Within EAM (force field), the C16 Al$_2$Cu (100) surface (d$_{slab}$ = 12.0 Å) is found to have a surface energy of 1.31 J/m2. Ti$_4$PdPt$_3$Sn$_2$Si$_2$ (Cmm2, No. 35) was studied in rVV10, where its mean electron effective mass equals 0.66 m_e. the B1 PbS (110) surface (d$_{slab}$ = 18.8 Å) was studied in DFT-r2SCAN, where its ionization energy equals 4.25 eV. In experiments on PbS (Fm-3m), the ionisation energy is 5 eV (photoemission threshold). β-SnTe was studied in PET-OMat-S (machine-learned potential), where its formation energy equals -0.30 eV/atom. Measurements on SnTe (Fm-3m) find a formation enthalpy of -60.67 kJ/mol. Within DFT-PBEsol, ThTl$_3$ (Pm$\bar{3}$m, No. 221) is found to have a volume of 26.7 Å³/atom. A free-standing 2D crystal of Sc$_2$Ge$_2$S$_5$ (P$\bar{3}$m1, No. 164) (2-layer slab) was studied in rev-vdW-DF2, where its cleavage energy equals 0.29 J/m2. The (110) surface of CdO (F-43m) (5.5 Å film) was studied in r2SCAN+D4, where its electron affinity equals 4.68 eV. TaMnGe$_4$ (C2/m, No. 12) was studied in DFT-PBEsol, where its volume equals 14.8 Å³/atom. Bi substituting for Sb in BaPtSb (P-6m2) (1 in 8) was studied in DFT-PBEsol, where its lattice constant a equals 4.558 Å, its lattice constant c equals 4.876 Å, its mean distance from the doped site to its 3 nearest neighbours equals 2.719 Å and its change in volume per atom equals 0.637 %. Within DFT-PBE, a free-standing 2D crystal of ZrSnSe$_2$Te$_2$ (Pm, No. 6) (1 layer thick) is found to have a calculated band gap of 0.00 eV. Mo2S3Se (Cm) was studied in rev-vdW-DF2, where its lattice constant a equals 12.62 Å, its lattice constant b equals 3.204 Å, its lattice constant c equals 5.544 Å, its density equals 5.498 g/cm³, its mean distance to the nearest neighbour equals 2.429 Å and its β of the conventional cell equals 98.32 °. A sheet of SnPtSe4 (P2/m) (1 layer) was studied in rev-vdW-DF2, where its electron affinity equals 4.79 eV.